Simulation summary

At the r2SCAN+D3(BJ) level, SiS2 in P42/nmc, #137 shows a GH of 23.03 GPa, an E_VRH of 57.36 GPa, an elastic stiffness constant C11 of 192.6 GPa, an elastic stiffness constant C12 of -9.04 GPa, an elastic stiffness constant C13 of 10.06 GPa and an elastic stiffness constant C33 of 30.46 GPa.